1. tetragonal Hf1 O4 Si1 (I4_1/amd), nearest-neighbor Y_Hf–La_Hf pair, charge 0, spin 1, about C1 symmetry: r²SCAN on HSE06 geometries (remark: the defect's images may have set the spin's place) summed spin population Σρ(Hf) -0.03 electrons, summed spin population Σρ(La) 0.02 electrons, summed spin population Σρ(O) 2.04 electrons, summed spin population Σρ(Si) -0.03 electrons, summed spin population Σρ(Y) 0.00 electrons
2. monoclinic HfO2 (P21/c), Sn on Hf's site next to Ti on Hf's site, charge -1, spin 1/2, about C1 symmetry: PBEsol on HSE06 geometries summed spin population Σρ(Hf) 0.06 electrons, summed spin population Σρ(O) 0.13 electrons, summed spin population Σρ(Sn) 0.03 electrons, summed spin population Σρ(Ti) 0.79 electrons
3. ordered Hf0.5Zr0.5O2 (Pc), nearest-neighbor Ta_Hf–N_O pair, polar orthorhombic phase, Hf and Zr in alternate (001) planes, charge +1, spin 1/2, on the O site with 2 Hf and 1 Zr at a mean 2.11 Å, about C1 symmetry: r²SCAN on HSE06 geometries (remark: this charge is never the stable one) summed spin population Σρ(Hf) 0.00 electrons, summed spin population Σρ(N) 0.81 electrons, summed spin population Σρ(O) 0.22 electrons, summed spin population Σρ(Ta) -0.01 electrons, summed spin population Σρ(Zr) -0.01 electrons
4. A-La2O3, nearest-neighbor Zr_La–Hf_La pair, charge +1, spin 1/2, about Cs symmetry: HSE06 (remark: this charge is never the stable one) summed spin population Σρ(Hf) 0.01 electrons, summed spin population Σρ(La) 0.37 electrons, summed spin population Σρ(O) 0.45 electrons, summed spin population Σρ(Zr) 0.18 electrons